Computed values

Formula  System  Theory  Remark  Result
(101) surface of α-cristobalite SiO2 with a single-silanol density of 4.9 nm⁻²  O atom (in C4H10AlO4; bonded to 2 O) of the adsorbed product of the step O-AlMe(OiPr)* + O3 → O-AlMe(OCMe2-OOOH)* (earlier: AlMe2(OiPr) monomer binds at O-H and loses Me as CH4), adsorbed at an areal density of 0.61/nm²  r2SCAN ΔSCF on r2SCAN+rVV10 geometries  its lab check passed, but had no case like this; the product may have lower forms; less sure, as electrons probably drifted into a level that the hole pulls down  core-level O 1s binding energy (from the vacuum level of the adsorbate-free surface, calibrated to one measured line) 540.29 eV; core-level O 1s binding-energy shift (relative to the substrate's own line) 2.32 eV; final-state (screening) part of the O 1s shift (relative to the substrate's own line) -0.32 eV
pristine Co(0001)  O atom (in CO; bonded to C) of the adsorbed product of the step Ru(dmbd)(CO)3 → Ru(dmbd)(CO)2* + CO* (dmbd = 2,3-dimethylbutadiene), adsorbed at an areal density of 1.19/nm²  RPBE ΔSCF on r2SCAN+rVV10 geometries  its lab check passed, but had no case like this; the product may have lower forms  core-level O 1s binding energy (from the Fermi level, calibrated to one measured line) 530.74 eV
pristine Ru(0001)  O atom (in C9H9O3Ru; bonded to C; one of 3 alike) of the adsorbed product of the step Ru(dmbd)(CO)3 → C9H9O3Ru* + H* (Ru(dmbd)(CO)3 dissociates at a C-H bond of one of the diene's methyls; dmbd = 2,3-dimethylbutadiene), adsorbed at an areal density of 0.99/nm²  r2SCAN ΔSCF on r2SCAN+rVV10 geometries  its lab check passed, but had no case like this; the product may have lower forms; a charge-transfer final state, so the main line may lie higher  core-level O 1s binding energy (from the Fermi level, calibrated to one measured line) 533.40 eV
Mo(110)/m-HfO2(010)/Mo(110) stack with 5.6 extra O atoms per nm²  O atom (bonded to 4 Hf at 2.12 to 2.40 Å; 2.2 Å from the defect's centre; 4.0 Å into the monoclinic HfO2(010) from the electrode's outer plane) at an O vacancy (1.9 Å into the monoclinic HfO2(010) from the electrode's outer plane) in a stack  LAK ΔSCF on r2SCAN geometries  atoms' shifts narrowly missed their lab check; one small model of the interface; the oxide's binding energies are probably too high  core-level O 1s binding energy (from the Fermi level, calibrated to one measured line) 531.24 eV
pristine Rh(111)  O atom (bonded to C and Si, and to Rh of the surface) of intact adsorbed SiMe3(OMe), adsorbed at an areal density of 1.01/nm²  r2SCAN ΔSCF on r2SCAN+rVV10 geometries  its lab check passed, but had no case like this  core-level O 1s binding energy (from the Fermi level, calibrated to one measured line) 532.27 eV
clean CoSi2(111) with the surface stacking sequence Si/Co/Si  O atom (in C4CoO4; bonded to C; O-C 1.18 Å) of reacted Co2(CO)8 (split into 2 × C4CoO4 (on Co and Si)), adsorbed at an areal density of 0.91/nm²  RPBE ΔSCF on r2SCAN+rVV10 geometries  its lab check passed, but had no case like this; other products may be lower  core-level O 1s binding energy (from the Fermi level, calibrated to one measured line) 531.00 eV
Mo(110) surface with a 1/2 ML (2×1) oxygen overlayer in threefold sites  O atom (in C5HF6O2; bonded to C, and to 3 Mo of the surface; one of 2 alike) of reacted hexafluoroacetylacetone (enol) (split into C5HF6O2 (on Mo) and H (on O)), adsorbed at an areal density of 0.89/nm²  RPBE ΔSCF on r2SCAN+rVV10 geometries  its lab check passed, but had no case like this; other products may be lower  core-level O 1s binding energy (from the Fermi level, calibrated to one measured line) 532.07 eV
Si(100)-(2×1) slab with one NH2 at the same end of every dimer in a row and one H at the opposite end  O atom (in C5H8O2; bonded to C, and to Si of the surface; accepting an H bond from O) of reacted acetylacetone (enol) (inserted into a surface Si-Si bond), adsorbed at an areal density of 0.85/nm²  HSE06 ΔSCF on r2SCAN+rVV10 geometries  other products may be lower  core-level O 1s binding energy (from the vacuum level of the adsorbate-free surface, calibrated to one measured line) 535.85 eV
a-InGaZnO4 (6.9 OH/nm²)  surface O atom (bonded to H and Ga, and to Al of the adsorbate; donating an H bond to O; 0.1 Å above the adsorbate-free surface's top heavy atom) beside intact adsorbed AlMe3, adsorbed at an areal density of 0.86/nm²  HSE06 ΔSCF on r2SCAN+rVV10 geometries  its lab check passed, but had no case like this; one small patch, and a learned potential made the glass; the surface is metastable, as it has a lower form; at best metastable, as a reacted form is lower  core-level O 1s binding energy (from the vacuum level of the adsorbate-free surface, calibrated to one measured line) 537.19 eV; core-level O 1s binding-energy shift (relative to the substrate's own line) 2.66 eV
a-HfO2 (6.7 OH/nm²)  O atom (bonded to N) of intact adsorbed N2O, adsorbed at an areal density of 0.84/nm²  PBEsol ΔSCF on r2SCAN+rVV10 geometries  its lab check passed, but had no case like this; one small patch, and a learned potential made the glass; less sure, as electrons probably drifted into a level that the hole pulls down  core-level O 1s binding energy (from the vacuum level of the adsorbate-free surface, calibrated to one measured line) 540.02 eV; core-level O 1s binding-energy shift (relative to the substrate's own line) 5.50 eV
amorphous Al2O3 with an amorphous ZrO2 overlayer  mean line of the regular O atoms inside the amorphous ZrO2 in a stack  r2SCAN ΔSCF on HSE06 geometries  one small model of the interface  core-level O 1s binding energy (from the valence band maximum of amorphous ZrO2, calibrated to one measured line) 527.95 eV
hydroxylated α-Al2O3(0001), with 15.3 bridging OH per nm²  surface O atom (bonded to 2 Al, and to Al of the adsorbate; accepting an H bond from O; level with the adsorbate-free surface's top heavy atom) beside the adsorbed product of the step O-H* + AlMe3 → O-AlMe2* + CH4, coverage 0.73 per nm²  PBEsol ΔSCF on r2SCAN+rVV10 geometries  its lab check passed, but had no case like this; the product may have lower forms  core-level O 1s binding energy (from the vacuum level of the adsorbate-free surface, calibrated to one measured line) 533.90 eV; core-level O 1s binding-energy shift (relative to the substrate's own line) -0.44 eV
clean NiAl(110)  O atom (in C2H3O; bonded to C, and to Al of the surface; accepting an H bond from O) of reacted acetic acid (split into C2H3O (on Al and Ni) and OH (on Al and Ni)), adsorbed at an areal density of 1.08/nm²  r2SCAN ΔSCF on r2SCAN+rVV10 geometries  its lab check passed, but had no case like this; other products may be lower  core-level O 1s binding energy (from the Fermi level, calibrated to one measured line) 531.42 eV
Si(001) channel with La-doped HfO2/SiO2 as gate dielectric  mean line of the regular O atoms inside the amorphous HfO2 in a stack  PBEsol ΔSCF on HSE06 geometries  one small model of the interface; includes this model's interface dipole  core-level O 1s binding energy (from the valence band maximum of Si, calibrated to one measured line) 530.49 eV
ZrO2(-111) (monoclinic, hydroxylated, bridging OH at 4.5 nm⁻²)  O atom (in C4H10O3P; bonded to P; accepting an H bond from O) of reacted BuPO3H2 (split into C4H10O3P (on Zr) and H (on O)), adsorbed at an areal density of 0.75/nm²  r2SCAN ΔSCF on r2SCAN+rVV10 geometries  its lab check passed, but had no case like this; other products may be lower  core-level O 1s binding energy (from the vacuum level of the adsorbate-free surface, calibrated to one measured line) 535.65 eV; core-level O 1s binding-energy shift (relative to the substrate's own line) 0.99 eV; initial-state part of the O 1s shift (relative to the substrate's own line) -0.29 eV; final-state (screening) part of the O 1s shift (relative to the substrate's own line) 1.28 eV
Ir(111), with a quarter layer of O in fcc hollows (2×2)  surface O atom (bonded to H, and to Si of the adsorbate; 2.0 Å above the adsorbate-free surface's top heavy atom) beside reacted SiH2I2 (split into HISi (on Ir and O), OH (with O from the slab, with no bond to the surface) and I (on Ir)), coverage 0.98 per nm²  PBEsol ΔSCF on r2SCAN+rVV10 geometries  its lab check passed, but had no case like this; other products may be lower  core-level O 1s binding energy (from the Fermi level, calibrated to one measured line) 531.51 eV
amorphous HfO2 sandwiched between TaN(001) electrodes with 4.8 additional O atoms/nm²  O atom (bonded to 3 Hf at 2.09 to 2.15 Å; 1.9 Å from the defect's centre; 4.3 Å into the amorphous HfO2 from the electrode's outer plane) at an O vacancy (3.8 Å into the amorphous HfO2 from the electrode's outer plane) in a stack  r2SCAN ΔSCF  atoms' shifts narrowly missed their lab check; one small model of the interface; the stack has a lower, rebuilt form; the oxide's binding energies are probably too high  core-level O 1s binding energy (from the Fermi level, calibrated to one measured line) 531.76 eV
pristine Cu(111)  O atom (bonded to S, and to 2 Cu of the surface) of intact adsorbed SO2, adsorbed at an areal density of 1.14/nm²  RPBE ΔSCF on r2SCAN+rVV10 geometries  -  core-level O 1s binding energy (from the Fermi level, calibrated to one measured line) 530.32 eV
TiO2(001) (anatase, hydroxylated, terminal OH at 4.7 nm⁻²)  O atom (in C9H21O6Ti; bonded to C and O; accepting an H bond from O) of the adsorbed product of the step O-Ti(OiPr)3* + O3 → O-Ti(OiPr)2(OCMe2-OOOH)* (earlier: Ti(OiPr)4 binds at O-H and loses OiPr as iPrOH), adsorbed at an areal density of 0.78/nm²  HSE06 ΔSCF on r2SCAN+rVV10 geometries  its lab check passed, but had no case like this; the real surface's full reconstruction is left out; the product may have lower forms  core-level O 1s binding energy (from the vacuum level of the adsorbate-free surface, calibrated to one measured line) 538.39 eV; core-level O 1s binding-energy shift (relative to the substrate's own line) 2.63 eV
fully oxygen-covered TiN(111), with the O adatoms extending the N sublattice and a third of them carrying H  surface O atom (bonded to 3 Ti, and to B of the adsorbate; level with the adsorbate-free surface's top heavy atom) beside intact adsorbed BF3, adsorbed at an areal density of 1.08/nm²  RPBE ΔSCF on r2SCAN+rVV10 geometries  its lab check passed, but had no case like this; an idealized termination  core-level O 1s binding energy (from the Fermi level, calibrated to one measured line) 531.30 eV
Si0.5Ge0.5(100)-(2×1), with one H on each dimer atom  O atom (in C5H9O2; bonded to C, and to Si of the surface; accepting an H bond from O) of reacted acetylacetone (enol) (turned into C5H9O2 (with H from the slab, on Si)), coverage 0.82 per nm²  r2SCAN ΔSCF on r2SCAN+rVV10 geometries  one random arrangement of the alloy; other products may be lower  core-level O 1s binding energy (from the vacuum level of the adsorbate-free surface, calibrated to one measured line) 536.32 eV
amorphous Al2O3 sandwiched between TiN(001) electrodes with 5.2 additional O atoms/nm²  O atom (bonded to 1 Al at 1.81 Å and 2 Ti at 1.88 to 1.97 Å; 3.0 Å from the defect's centre; 1.8 Å into the amorphous Al2O3 from the electrode's outer plane) at interstitial O (2.1 Å into the amorphous Al2O3 from the electrode's outer plane) in a stack  LAK ΔSCF on r2SCAN geometries  atoms' shifts narrowly missed their lab check; one small model of the interface; the stack has a lower, rebuilt form; includes a wider rearrangement of the stack; atoms move off their sites; the oxide's binding energies are probably too high  core-level O 1s binding energy (from the Fermi level, calibrated to one measured line) 530.25 eV
gaseous dimethyl ether (Me2O)  O atom (bonded to 2 C), one molecule in free space  HSE06 ΔSCF on r2SCAN+rVV10 geometries  -  core-level O 1s binding energy (from the vacuum level, calibrated to one measured line) 538.62 eV; core-level O 1s binding-energy shift (relative to O bonded to 2 H in gaseous H2O) -1.28 eV
gaseous benzaldehyde  O atom (bonded to C), one molecule in free space  RPBE ΔSCF on r2SCAN+rVV10 geometries  -  core-level O 1s binding energy (from the vacuum level, calibrated to one measured line) 537.31 eV; core-level O 1s binding-energy shift (relative to O bonded to 2 H in gaseous H2O) -2.59 eV
amorphous Si3N4 with NH2 and NH surface densities of 4.3 and 4.3 nm⁻², respectively  O atom (in C6O6W; bonded to C, and to Si of the surface) of reacted W(CO)6 (inserted into a surface Si-N bond), adsorbed at an areal density of 0.86/nm²  HSE06 ΔSCF on r2SCAN+rVV10 geometries  its lab check passed, but had no case like this; one small patch, and a learned potential made the glass; the surface is metastable, as it has a lower form; other products may be lower  core-level O 1s binding energy (from the vacuum level of the adsorbate-free surface, calibrated to one measured line) 536.13 eV
clean, distorted cubic TaN(100) surface  O atom (bonded to H and C, and to Ta of the surface; donating an H bond to O) of intact adsorbed acetylacetone (enol), adsorbed at an areal density of 0.65/nm²  PBEsol ΔSCF on r2SCAN+rVV10 geometries  its lab check passed, but had no case like this; the thin slab distorts; the surface is metastable, as it has a lower form; the slab is probably too thin, so it may be 0.4 eV off; at best metastable, as a reacted form is lower  core-level O 1s binding energy (from the Fermi level, calibrated to one measured line) 533.12 eV
pristine W(110)  O atom (in CO; bonded to C, and to W of the surface) of the adsorbed product of the step CoCp(CO)2 → Co(C5H5)(CO)* + CO*, adsorbed at an areal density of 0.88/nm²  r2SCAN ΔSCF on r2SCAN+rVV10 geometries  its lab check passed, but had no case like this; the product may have lower forms  core-level O 1s binding energy (from the Fermi level, calibrated to one measured line) 530.98 eV
gaseous nitrous oxide (N2O)  O atom (bonded to N), one molecule in free space  PBEsol ΔSCF on r2SCAN+rVV10 geometries  -  core-level O 1s binding energy (from the vacuum level, calibrated to one measured line) 541.82 eV; core-level O 1s binding-energy shift (relative to O bonded to 2 H in gaseous H2O) 1.92 eV
gaseous diethoxy(methyl)silane (SiHMe(OEt)2)  O atom (bonded to C and Si; one of 2 alike), isolated molecule  r2SCAN ΔSCF on r2SCAN+rVV10 geometries  -  core-level O 1s binding energy (from the vacuum level, calibrated to one measured line) 537.61 eV; core-level O 1s binding-energy shift (relative to O bonded to 2 H in gaseous H2O) -2.29 eV; initial-state part of the O 1s shift (relative to O bonded to 2 H in gaseous H2O) -0.41 eV; final-state (screening) part of the O 1s shift (relative to O bonded to 2 H in gaseous H2O) -1.88 eV
bare r-SnO2(110) (rutile phase)  surface O atom (bonded to 3 Sn; 2.6 Å below the surface's top heavy atom; one of 6 alike)  PBEsol ΔSCF on r2SCAN+rVV10 geometries  its lab check passed, but had no case like this  core-level O 1s binding energy (from the vacuum level, calibrated to one measured line) 536.36 eV; core-level O 1s binding-energy shift (relative to the substrate's own line) -0.47 eV